According to DFT (LDA), HgSe in P3221 has an orientationally averaged effective hole mass (harmonic average) of 0.495 m_e. When HgSe (zinc blende, F-43m) is measured, the hole mass is 0.78 m_e.

At the DFT (LDA) level, MoTiSe$_2$Te$_2$ in P3m1 shows a DOS within ~0.2 eV of E$_F$ of 0.406 states/eV per atom.

At the DFT-PBEsol level, Ir$_3$ZrSi$_3$Ge in Pm shows a D$_{calc}$ of 11.06 g/cm^3, a mean nearest-neighbour (NN) spacing of 2.436 Å, a lattice constant a of 5.576 Å, a length of lattice vector b of 3.797 Å, a c-axis lattice parameter of 5.970 Å and an angle β between the conventional lattice vectors a and c of 101.7 degrees.

At the DFT-PBE level, VZr4Ti3Si8 in Pm shows a D$_{calc}$ of 5.024 g/cm^3, a mean nearest-neighbour (NN) spacing of 2.537 Å, a lattice constant a of 6.762 Å, a length of lattice vector b of 3.727 Å, a c-axis lattice parameter of 10.28 Å and an angle β between the conventional lattice vectors a and c of 90.26 degrees.

According to DFT-PBE, Sr$_3$SiSe in P3m1 (P = 4 GPa) has an average electron effective mass of 0.28 m_e.

According to rev-vdW-DF2, BVSi$_2$ in R3m (P = 8 GPa) has a DOS within ~0.2 eV of E$_F$ of 0.438 states/eV per atom and an average Fermi velocity of 4.713 10⁵ m/s.

According to DFT (r2SCAN), Sn$_2$NiPdCu$_4$ in Pmm2 ((001)-plane biaxial strain: -2%) has a DOS within ~0.2 eV of E$_F$ of 0.359 states/eV per atom, a strain energy per atom of 7.398 meV/atom and an average in-plane normal stress (+ tensile, − compressive) of -4.304 GPa.

At the DFT-PBEsol level, TiHfSr$_3$O$_7$ in I4mm shows a calculated direct gap E$_g$,dir of 2.120 eV.

At the SevenNet-0 (machine-learned potential) level, an isolated sheet of Hf$_2$TiS$_4$Se$_2$ shows an E$_f$ of -1.41 eV/atom.

At the revPBE+D3(BJ) level, orthorhombic zinc germanium nitride shows an E$_f$ of -0.34 eV/atom.

According to DFT-PBE, Zr2TiS6 in P-3m1 has a DOS within ~0.2 eV of E$_F$ of 0.348 states/eV per atom.

At the DFT-PBEsol level, CeZr in R-3m (+0.5% biaxial strain in the (0001) plane) shows an average volume per atom of 24.1 Å³/atom.